Simulation summary

1. BaBiCuF7 [P2/c]: DFT (r2SCAN) theoretical density 6.20 g/cm^3, E_coh 4.30 eV per atom
2. Ga2Ge [Pmna], non-spin-polarized: DFT (r2SCAN) theoretical density 5.68 g/cm^3, E_coh 3.13 eV per atom, DOS at E_F 0.22 per eV per atom